Calculations on substitutional Be on the Ti site in amorphous Ti42Si8N50 (unweighted average over sites) with PBEsol on r2SCAN geometries (remark: not checked against measurements; a learned potential made the glass; only 1 site gave a value; sites were chosen for an easy hop of the host's atom) yield a vacancy-hop activation energy relative to Ti self-diffusion (migration barrier difference minus binding energy) of -1.09 eV.
Calculations on substitutional Y on the Ti site in amorphous Ti35Al15N50 (unweighted average over sites) with PBEsol on r2SCAN geometries (remark: not checked against measurements; a learned potential made the glass; other atoms move most in some hops; some hops end in hardly any well; only 1 site gave a value; sites were chosen for an easy hop of the host's atom) yield a vacancy-hop activation energy relative to Ti self-diffusion (migration barrier difference minus binding energy) of -1.11 eV.
Calculations on substitutional Bi on the Ti site in amorphous Ru50Ti50 (unweighted average over sites) with DFT-r2SCAN (remark: this method missed its lab check; a learned potential made the glass; only 1 site gave a value; sites were chosen for an easy hop of the host's atom) yield a vacancy-hop activation energy relative to Ti self-diffusion (migration barrier difference minus binding energy) of -1.09 eV.
Calculations on Ga on Ti's site in amorphous TiB2 (mean over sites) with RPBE on r2SCAN geometries (remark: not checked against measurements; a learned potential made the glass; some hops end in hardly any well; some hops differ from the host atom's; sites were chosen for an easy hop of the host's atom) yield a vacancy-hop activation energy relative to Ti self-diffusion (migration barrier difference minus binding energy) of -1.29 eV.